DFT results

formula & space group & case & method & remark & result \\
\hline
SnSrRb$_{2}$S$_{4}$ & I$\bar{4}$2m & cell parameters taken from K$_{2}$SrSnS$_{4}$ & LDA+SOC & - & calculated bandgap energy 2.19 eV \\
AcRbS$_{2}$ & P6$_{3}$/mmc & - & HSE & - & second-order elastic constant C$_{13}$ 18.09 GPa; second-order elastic constant C$_{33}$ 53.92 GPa; second-order elastic constant C$_{44}$ 15.02 GPa; Poisson's ratio (Hill) 0.266; longitudinal wave speed c$_{L}$ in a polycrystal 3.598 km s⁻¹; v$_{t}$ (polycrystal) 2.032 km s⁻¹ \\
Rh4Ni & C2/m & - & AM05 & - & DOS within ~0.4 eV of E$_{F}$ 1.483 states/eV per atom; spin polarization around the Fermi energy -6.84 %; max. atomic spin moment m$_{s}$ 0.462 Bohr magnetons \\
ordered Si$_{0.4375}$Ge$_{0.5625}$ & P3m1 & - & PET-OMat-S (machine-learned potential) & without LO-TO splitting & highest optical phonon frequency at Γ 466 cm-1 \\
TlYSe$_{2}$ & R$\bar{3}$m & - & HSE & - & calculated bandgap energy 1.80 eV \\
TlAgGeF$_{6}$ & P312 & biaxially strained by -4.5% in the (0001) plane, cell otherwise fixed & DD-r²SCANH & - & calculated E$_{g}$ (direct) 7.626 eV \\
Cd$_{2}$Pb$_{3}$S$_{5}$ & R$\bar{3}$m & - & PET-OMAD-S (machine-learned potential) & - & E$_{form}$ -0.54 eV per atom \\
Bi$_{3}$In$_{4}$Se & I$\bar{4}$2m & - & GGA-PBEsol & - & DOS within ~0.4 eV of E$_{F}$ 0.270 states/eV per atom; Hill-averaged shear modulus G$_{H}$ 9.56 GPa; VRH-averaged elastic modulus E 26.33 GPa; second-order elastic constant C$_{11}$ 46.22 GPa; second-order elastic constant C$_{12}$ 31.48 GPa; second-order elastic constant C$_{13}$ 30.52 GPa \\
Sn$_{2}$GePb$_{5}$ & Pm & (001) in-plane biaxial strain of +4.5% & HSE & - & calculated bandgap energy 0.00 eV \\
La2Rh & P-3m1 & - & rev-vdW-DF2 & - & volume per atom 32.4 Å3/atom \\
In4S5Te & C2/m & - & HSE & - & E$_{form}$ -0.45 eV per atom \\
NbRh2Cu & P4/mmm & - & GGA-PBEsol & - & Debye temperature Θ$_{D}$ from the average sound velocity 439.5 K \\
ordered In$_{0.25}$Ga$_{0.75}$As$_{0.75}$Sb$_{0.25}$ & Pm & - & HSE & without LO-TO splitting & highest optical phonon frequency at Γ 251 cm-1 \\
Bi$_{3}$Co$_{4}$La$_{2}$As & Amm2 & - & r²SCAN & without LO-TO splitting & highest optical phonon frequency at Γ 295 cm-1 \\
La$_{2}$CaGeO & P4/mmm & - & SevenNet-l3i5 (machine-learned potential) & - & bulk modulus B$_{0}$ 60 GPa \\
Al$_{4}$Cu$_{2}$Pt & Cmmm & - & sX-LDA & - & calculated bandgap energy 0.00 eV \\